We ran harmonic transition-state theory on rev-vdW-DF2 on AlCl₃* dissociation to AlCl₂* and Cl* on the Al/Ni-terminated NiAl(110) surface at a preadsorbed CH₂CHCH₂ coverage of 3.2 nm⁻² (supercell area of 0.94 nm²) (remark: this method missed its lab check on clean surfaces' barriers; the surface itself rearranges; any barrier to entering the layer is left out; may be too fast, as any rise to the separated fragments isn't counted) and found that its log₁₀ of the reaction probability per gas-surface collision at 300 °C, without blocking by the layer is 0.0.
We ran harmonic transition-state theory on optB88-vdW//rev-vdW-DF2 on the reaction Ru(EtCp)2* → Ru(EtCp)* + (EtCp)* on Ru(10-15) precovered with 5.9 O per nm² (1.69 nm² cell) (remark: the same calculation in rev-vdW-DF2 missed its lab check on clean surfaces' barriers; the layer rearranges into a higher form than its reference, and a lower one may exist; the search may have missed a lower arrangement of the layer; may be too fast, as any rise to the separated fragments isn't counted) and found that its log₁₀ of the reaction probability per gas-surface collision at 300 °C, without blocking by the layer is 0.0.
When the reaction HI* → H* + I* on Mo(110) precovered with 1.7 PhEt per nm² (1.75 nm² cell, PhEt: ethylbenzene) is calculated with harmonic transition-state theory on RPBE//rev-vdW-DF2 (remark: the search may have missed a lower arrangement of the layer; any barrier to entering the layer is left out; the saddle is mainly another motion than the bond's breaking), the log₁₀ of the reaction probability per gas-surface collision at 300 °C, without blocking by the layer is -2.6.
We ran harmonic transition-state theory on rev-vdW-DF2 on the reaction Ir(EtCp)(chd)* → Ir(cyclo[CH2CHCHCHCHCH])(EtCp)* + H* on Ir(211) precovered with 7.7 CO per nm² (1.82 nm² cell, chd: 1,3-cyclohexadiene) (remark: this method missed its lab check on clean surfaces' barriers; may be too fast, as any rise to the separated fragments isn't counted) and found that its log₁₀ of the reaction probability per gas-surface collision at 300 °C, without blocking by the layer is 0.0.